{"formula": "Tl7HgRu8O28", "sg": "No. 166", "xc": "r2SCAN", "remark": "the magnetic order is undecided", "magnetic moment [μB/atom]": 0.00}
{"formula": "NiSb23O33(OH)3·H2O", "sg": "No. 1", "xc": "r2SCAN", "magnetic moment [μB/atom]": 0.00}
{"formula": "CoScO3 perovskite", "case": "(021)-oriented surface, spin-unpolarized", "xc": "r2SCAN", "γ_surf [J/m²]": 2.07}
{"formula": "Sr2NiIr", "sg": "No. 160", "xc": "r²SCAN+rVV10", "mean atomic volume [Å^3/atom]": 30.0}